Compound, Symmetry, System, Method, Remark, Result
α-quartz SiO₂, -, "Nb at the Si position (Nb_Si), charge -1, spin 1, about C2 symmetry, nucleus: O with 1 Si at 1.58 Å and 1 Nb at 2.02 Å, 2.02 Å from the atom with the most spin, mean of 2 alike", r²SCAN on HSE06 geometries, in a test radical the isotropic part was over 25% off the all-electron value, ¹⁷O isotropic hyperfine coupling constant -2.73 MHz; anisotropic ¹⁷O hyperfine coupling constant b (A∥ = a + 2b) 3.01 MHz
α-Al₂O₃, No. 167, "Si-vacancy pair (Si_Al–V_O), charge -2, spin 1/2, about C1 symmetry, nucleus: O with 4 Al at 1.84 to 2.16 Å, 3.29 Å from the atom with the most spin", PBEsol on HSE06 geometries, -, ¹⁷O isotropic hyperfine coupling constant -31.0 MHz; anisotropic ¹⁷O hyperfine coupling constant b (A∥ = a + 2b) -2.76 MHz; ¹⁷O nuclear quadrupole coupling e²Qq/h 2.13 MHz; site spin magnetisation (Voronoi-cell integration) 0.028 electrons
baddeleyite-type HfO₂, -, "Cr at the Hf position (Cr_Hf), charge 0, spin 1, about C1 symmetry, nucleus: O with 3 Hf at 2.06 to 2.12 Å, 2.76 Å from the atom with the most spin", DD-PBE0 on HSE06 geometries, -, ¹⁷O isotropic hyperfine coupling constant -2.86 MHz; anisotropic ¹⁷O hyperfine coupling constant b (A∥ = a + 2b) -1.24 MHz; ¹⁷O nuclear quadrupole coupling e²Qq/h 2.08 MHz; site spin magnetisation (Voronoi-cell integration) 0.010 electrons
rutile TiO2, P42/mnm, "Cu on Ti's site, charge -1, spin 1, about D2h symmetry, nucleus: O with 2 Ti at 1.90 to 1.92 Å and 1 Cu at 1.99 Å, 1.99 Å from the atom with the most spin, mean of 4 alike", DD-PBE0 on HSE06 geometries, -, ¹⁷O isotropic hyperfine coupling constant -23.0 MHz; anisotropic ¹⁷O hyperfine coupling constant b (A∥ = a + 2b) -12.9 MHz; ¹⁷O nuclear quadrupole coupling e²Qq/h -3.96 MHz; site spin magnetisation (Voronoi-cell integration) 0.154 electrons
monoclinic ZrO₂, No. 14, "C at the O position (C_O), charge +1, spin 1/2, on the O site with 3 Zr at a mean 2.09 Å, about C1 symmetry, nucleus: O with 4 Zr at 2.12 to 2.30 Å, 2.6 Å from the atom with the most spin", r²SCAN on HSE06 geometries, this charge is never the stable one; in a test radical the isotropic part was over 25% off the all-electron value, ¹⁷O isotropic hyperfine coupling constant -11.0 MHz; anisotropic ¹⁷O hyperfine coupling constant b (A∥ = a + 2b) -3.38 MHz